H-terminated Si(100)-(2×1) (initially one H per dimer atom) with 3.4 H atoms per nm² replaced by Cl, recoil ejection of SiCl from the surface, SiCl group with 3 Si–Si bonds to the solid and its Si at 1.96 Å below the outermost atom, launched as a whole along the outward normal, 1.18 nm² surface cell, T = 0 K by DFT-r2SCAN => mean length of its Si-Si bonds to the surface (before the kick) 2.37 Å, Si-Cl bond length within the group (before the kick) 2.07 Å, Σq_Bader of the group before the kick -0.12 e